- Au2SiSe3 in Cc: HSE06 mass per unit volume 7.043 g/cc, mean NN distance 2.343 Å, unit cell dimension a 7.237 Å, lattice parameter b 12.86 Å, unit cell dimension c 6.709 Å, lattice parameter β (conventional cell) 95.44 degrees
- Sr3Ca3PbS8 in R-3m: r2SCAN mass per unit volume 3.518 g/cc, mean NN distance 2.819 Å, unit cell dimension a 8.211 Å, unit cell dimension c 20.53 Å, average of the 6 shortest interatomic distances from the Pb site 2.714 Å
- BaCuScSe3 in P21/m: PBEsol mass per unit volume 5.552 g/cc, mean NN distance 2.651 Å, unit cell dimension a 8.388 Å, lattice parameter b 3.996 Å, unit cell dimension c 9.031 Å, lattice parameter β (conventional cell) 107.4 degrees
- RbNaH2Cl4 in I422: r2SCAN mass per unit volume 2.254 g/cc, mean NN distance 1.979 Å, unit cell dimension a 6.906 Å, unit cell dimension c 7.795 Å, average of the 8 shortest interatomic distances from the Na site 3.247 Å
- AlInGa2Sb3As in Cm: HSE06 mass per unit volume 5.200 g/cc, mean NN distance 2.576 Å, unit cell dimension a 8.677 Å, lattice parameter b 8.664 Å, unit cell dimension c 7.493 Å, lattice parameter β (conventional cell) 125.1 degrees
- BaLiIn3 in I-4m2: PBEsol mass per unit volume 5.822 g/cc, mean NN distance 3.035 Å, unit cell dimension a 4.778 Å, unit cell dimension c 12.21 Å, average of the 4 shortest interatomic distances from the Li site 2.887 Å
- TiHfWC3 in Imm2: r2SCAN mass per unit volume 11.35 g/cc, mean NN distance 2.190 Å, unit cell dimension a 3.132 Å, lattice parameter b 4.430 Å, unit cell dimension c 9.414 Å, average of the 6 shortest interatomic distances from the W site 2.204 Å
- Cd6Te5Se in P31m: r2SCAN mass per unit volume 5.641 g/cc, mean NN distance 2.765 Å, unit cell dimension a 7.936 Å, unit cell dimension c 7.511 Å, mean bond length at the Se site for 4-fold coordination 2.677 Å, mean bond length at the Te site for 4-fold coordination 2.837 Å
- V3Cr in P4/mmm: r2SCAN mass per unit volume 6.690 g/cc, mean NN distance 2.530 Å, unit cell dimension a 2.927 Å, unit cell dimension c 5.936 Å, mean distance between the V site and its first-shell neighbors 2.704 Å
- manganese gallium nitride in P4/mmm: PBEsol (remark: not the ground state; doubtful: the cells may be in different spin or electronic states, so their differences needn't come from the stated change) mass per unit volume 7.902 g/cc, mean NN distance 2.023 Å, unit cell dimension a 3.741 Å, unit cell dimension c 3.732 Å, average of the 12 shortest interatomic distances from the Ga site 2.643 Å
- Ti6AlInN2 in Fm-3m: r2SCAN mass per unit volume 5.316 g/cc, mean NN distance 2.246 Å, unit cell dimension a 8.297 Å, mean bond length at the In site for 12-fold coordination 2.933 Å, mean bond length at the Al site for 12-fold coordination 2.933 Å
- InBN2 in I-42d: r2SCAN mass per unit volume 6.614 g/cc, mean NN distance 1.754 Å, unit cell dimension a 4.512 Å, unit cell dimension c 7.579 Å, average of the 4 shortest interatomic distances from the B site 1.616 Å
- PbF3 in Fm-3m: r2SCAN mass per unit volume 4.821 g/cc, mean NN distance 2.122 Å, unit cell dimension a 8.996 Å, average of the 6 shortest interatomic distances from the Pb site 2.249 Å
- Ca4Pd4MgZn in C2/m: r2SCAN mass per unit volume 5.121 g/cc, mean NN distance 2.770 Å, unit cell dimension a 7.230 Å, lattice parameter b 8.807 Å, unit cell dimension c 7.206 Å, lattice parameter β (conventional cell) 107.3 degrees
- CdTi in P-6m2: r2SCAN mass per unit volume 6.978 g/cc, mean NN distance 2.916 Å, unit cell dimension a 3.021 Å, unit cell dimension c 14.47 Å, average of the 12 shortest interatomic distances from the Cd site 3.047 Å
- Mg2Si2P3Sb in C2: r2SCAN mass per unit volume 2.903 g/cc, mean NN distance 2.363 Å, unit cell dimension a 11.92 Å, lattice parameter b 5.837 Å, unit cell dimension c 5.950 Å, lattice parameter β (conventional cell) 118.1 degrees
- elpasolite Cs2KAlF6 in Fm-3m: HSE06 mass per unit volume 4.139 g/cc, mean NN distance 2.183 Å, unit cell dimension a 8.944 Å, average of the 6 shortest interatomic distances from the Al site 1.830 Å
- BaPb2N2 in P-3m1: HSE06 mass per unit volume 8.548 g/cc, mean NN distance 2.502 Å, unit cell dimension a 3.640 Å, unit cell dimension c 9.817 Å, average of the 4 shortest interatomic distances from the Pb site 2.736 Å
- Ru3RhSn8 in P422: r2SCAN mass per unit volume 9.568 g/cc, mean NN distance 2.785 Å, unit cell dimension a 6.398 Å, unit cell dimension c 5.748 Å, mean bond length at the Ru site for 10-fold coordination 2.806 Å, mean bond length at the Rh site for 10-fold coordination 2.819 Å
- RbVBr6 in C2/m: PBEsol mass per unit volume 3.966 g/cc, mean NN distance 2.557 Å, unit cell dimension a 10.22 Å, lattice parameter b 7.195 Å, unit cell dimension c 8.652 Å, lattice parameter β (conventional cell) 125.9 degrees
- Ag2GeCdCl6 in R3: HSE06 mass per unit volume 4.115 g/cc, mean NN distance 2.623 Å, unit cell dimension a 6.849 Å, unit cell dimension c 18.28 Å, average of the 6 shortest interatomic distances from the Ge site 2.689 Å
- In4As3Bi in P-43m: r2SCAN mass per unit volume 6.013 g/cc, mean NN distance 2.698 Å, unit cell dimension a 6.271 Å, average of the 4 shortest interatomic distances from the In site 2.717 Å
- cadmium(II) selenide in R3m: PBEsol mass per unit volume 5.649 g/cc, mean NN distance 2.633 Å, unit cell dimension a 4.302 Å, unit cell dimension c 63.19 Å, average of the 4 shortest interatomic distances from the Se site 2.634 Å; vs lab value: CdSe (hexagonal, P63mc): density 5.67 g/cm³
- Sr2Zn3HgAl4 in Amm2: r2SCAN mass per unit volume 5.343 g/cc, mean NN distance 2.737 Å, unit cell dimension a 6.114 Å, lattice parameter b 6.075 Å, unit cell dimension c 11.38 Å, mean bond length at the Zn site for 5-fold coordination 2.610 Å